Computed values

Within r²SCAN+D4, a neutral O interstitial in InGaNAs (space group #8) (periodic cell with 32 atoms) is found to have an electronic density of states near the Fermi level (within about 0.4 eV) of 0.096 states/eV per atom. Within SOGGA, Hf2ZrNbN4 (space group #119) is found to have an electronic density of states near the Fermi level (within about 0.4 eV) of 0.374 states/eV per atom.